DFT results

At the r²SCAN level, a neutral cadmium vacancy defect (Vac_Cd) (site 4 of 5) in Cd₅Hg₃Se₆Te₂ (No. 1) (supercell of 32 atoms) shows an average outward movement of the atoms coordinating the defect site of -0.228 angstrom and a displacement d_max of the most displaced host atom of 0.324 angstrom. According to PBEsol, a neutral oxygen vacancy defect (Vac_O) (site 2 of 5) in BLiO₅U (No. 14) (supercell of 32 atoms) has an average outward movement of the atoms coordinating the defect site of 0.450 angstrom and a displacement d_max of the most displaced host atom of 0.591 angstrom. According to PBEsol, a neutral ruthenium vacancy defect (Vac_Ru) in Ge₂PrRu₂ (No. 139) (supercell of 25 atoms) has an average outward movement of the atoms coordinating the defect site of -0.234 angstrom and a displacement d_max of the most displaced host atom of 0.241 angstrom. According to r2SCAN+D3(BJ), a neutral selenium vacancy defect (Vac_Se) (6-fold site) in Al₂Ca₂Se₅ (No. 164) (supercell of 36 atoms) has an average outward movement of the atoms coordinating the defect site of -0.017 angstrom and a displacement d_max of the most displaced host atom of 0.042 angstrom. According to r²SCAN, a neutral Mg vacancy in MgVGaO4 (Imma) (28-atom cell) has an average outward movement of the atoms coordinating the defect site of 0.126 angstrom and a displacement d_max of the most displaced host atom of 0.155 angstrom. According to r²SCAN, a neutral barium vacancy defect (Vac_Ba) in BaITe (No. 12) (supercell of 30 atoms) has an average outward movement of the atoms coordinating the defect site of -0.341 angstrom and a displacement d_max of the most displaced host atom of 2.398 angstrom. According to r²SCAN, a neutral gallium vacancy defect (Vac_Ga) in GaIr₇ (No. 225) (supercell of 32 atoms) has an average outward movement of the atoms coordinating the defect site of -0.039 angstrom and a displacement d_max of the most displaced host atom of 0.039 angstrom. According to r²SCAN, neutral mercury on the iodine site (Hg_I) in Cu₂HgI₄ (No. 111) (supercell of 28 atoms) has an average outward movement of the atoms coordinating the defect site of 0.084 angstrom and a displacement d_max of the most displaced host atom of 0.645 angstrom.